DFT results

Task: estimate the HSE06 on r²SCAN geometries result for an In atom (bonded to 5 O at 2.03 to 2.35 Å) in amorphous indium-zinc oxide (1:3 In:Zn) (quenched sample no. 4, free of defects) (remark: such values missed their lab check, which had only other elements; a learned potential made the glass).
Answer: QCC C_Q for In-115 300 MHz

Q: What does r²SCAN with HSE06 band edges give for a Pb-for-Al substitution (PbAl) in CuAu-I AlGaAs2 (ordered alloy, under the most favorable growth conditions for the defect, Δμ_Pb = -0.18 eV and Δμ_Al = -1.24 eV relative to the elemental phases) (remark: not checked against measurements)?
A: The formation energy at the VBM for charge state +1 is 0.03 eV, the formation energy at the VBM for charge state 0 is 1.42 eV, the formation energy at the VBM for charge state -1 is 3.22 eV and the defect formation energy at mid-gap is 0.95 eV.

Task: estimate the r²SCAN with HSE06 band edges result for interstitial Ru (Ru_i) in zinc-blende cadmium monosulfide (remark: a lower state may be missing; a further charge may be stable; a charge may not be stable).
Answer: most positive stable charge state 3 e

Q: What does transition-state theory on HSE06-D3(BJ)//r²SCAN+rVV10 give for the reaction GeH4(g) → GeH3* + H* (dissociative adsorption) at the two atoms of one dimer (bare Ge and bare Ge) on adsorbate-free Si0.5Ge0.5(001)-(2×1) with its in-plane lattice constrained to that of Si (−2.0%) (surface cell area 2.36 nm²) (remark: r2SCAN+rVV10 missed its lab check on barriers; one random arrangement of the alloy)?
A: The log10 of the rate coefficient in s⁻¹ for crossing the barrier out of the adsorbed state at 800 °C is 9.0 and the log10 of the rate coefficient in s⁻¹ for crossing the barrier out of the adsorbed state at 1000 °C is 9.5.

Task: estimate the rev-vdW-DF2 result for H transfer from HCOOH* to hfac* to form Hhfac* and HCOO* on the Rh(111) surface (Hhfac: hexafluoroacetylacetone (enol), hfac: hexafluoroacetylacetonate) (remark: this method missed its lab check; a lower minimum lies just before the saddle; the top lies below the separated reactants or products).
Answer: ΔE‡ from the separately adsorbed reactants -0.04 eV

Q: What does rev-vdW-DF2 give for Ag-for-In substitution in a freestanding monolayer of InSe (remark: a lower bound, as the guest's own compounds aren't counted; not checked against measurements)?
A: The energy of formation when neutral, indium-rich, taking silver from its fcc crystal is 1.71 eV and the energy of formation when neutral, selenium-rich, taking silver from its fcc crystal is 0.82 eV.

Q: What does scalar-relativistic PBE0 give for a two-atom system of uncharged Be and V in free space (lowest electronic state found, relative to the separated-atom limit) (remark: not checked against measurements)?
A: The interaction energy at a separation of 0.7 Å is 86.33 eV, the interaction energy at a separation of 0.8 Å is 50.99 eV, the interaction energy at a separation of 0.9 Å is 30.32 eV, the interaction energy at a separation of 1 Å is 18.60 eV, the interaction energy at a separation of 1.1 Å is 12.07 eV and the interaction energy at a separation of 1.2 Å is 8.418 eV.

Task: estimate the optB88-vdW//rev-vdW-DF2 result for the reaction Rh(CH3C(O)CC(CH3)O)(CO)2* → Rh(CO)2* + CH3C(O)CC(CH3)O* on Al/Rh-terminated RhAl(110) (remark: the same calculation in rev-vdW-DF2 missed its lab check).
Answer: forward activation barrier from the adsorbed reactant 0.04 eV